First-principles data

Pca2_1 ZrO2 (001) slab in vacuum (6 cation layers), polar axis c, 1×2 cell, with 2 × (OH⁻ added on the positive face and H⁺ added on the negative face), doped with 2 N for O and 1 O vacancy per 53 Å² cell, dopants in the middle layers
functional: PBEsol on r²SCAN+rVV10 geometries
remark: not checked against measurements; the doped film is only metastable
dissolution energy of N from NH3 with formation of H2O: 2.786 eV per N

Pca2_1 Hf0.5Zr0.5O2 (001) slab in vacuum (6 cation layers), polar axis c, Hf and Zr in alternate planes, 1×2 cell, with 2 × (OH⁻ added on the positive face and H⁺ added on the negative face), doped with 2 N for O and 1 O vacancy per 53 Å² cell, dopants in the outermost cation layer at the polarization's positive face
functional: LDA on r²SCAN+rVV10 geometries
remark: not checked against measurements; includes a lasting rearrangement of the host
dissolution energy of N from NH3 with formation of H2O: 2.311 eV per N

a free-standing (100) film of 6 cation layers cut from polar orthorhombic (Pca21) HfO2, polar axis c, 1×2 cell, bare, doped with 2 N for O and 1 O vacancy per 51 Å² cell, dopants in the second cation layer
functional: PBEsol on r²SCAN+rVV10 geometries
remark: not checked against measurements
dissolution energy of N from NH3 with formation of H2O: 2.784 eV per N
change in E_vac(dopant side) − E_vac(far side) due to doping: 0.21 eV